crystal & symmetry & case & method & result \\
\hline
Pd5In6 & C2/m & - & DFT-PBEsol & average DOS within approximately ±0.4 eV of the Fermi level 0.350 states/eV per atom \\
TiRuSi & Pnma & Hf dopant on a Ti site, sublattice concentration 1/8 & BLYP & average DOS within approximately ±0.4 eV of the Fermi level 0.566 states/eV per atom \\
V$_{2}$PdAgS$_{4}$ & P$\bar{3}$m1 & neutral Pd-on-S antisite (next to 1 Ag and 3 V), 32 atoms per supercell & DFT-HSE06 & average DOS within approximately ±0.4 eV of the Fermi level 0.241 states/eV per atom \\
La$_{3}$BiO$_{6}$ & R$\bar{3}$ & - & DFT-HSE06 & computed widest band gap in the vicinity of the Fermi level 3.852 eV; computed electronic gap between occupied and empty levels 3.852 eV \\
Ta$_{4}$GaAlC$_{2}$ & P$\bar{6}$m2 & (11$\bar{2}$0)-oriented surface, 4.6 Å thick & DFT-HSE06 & work function φ 3.81 eV \\
WCrB$_{2}$ & I4$_{1}$md & (110)-oriented surface, 6.4 Å thick & DFT-r2SCAN & work function φ 4.85 eV \\
ZrTiN$_{2}$ & P4mm & - & BLYP & average DOS within approximately ±0.4 eV of the Fermi level 0.410 states/eV per atom \\
Rh4Cu & I4/m & (110) surface, 12.6 Å film & DFT-r2SCAN & work function φ 4.77 eV \\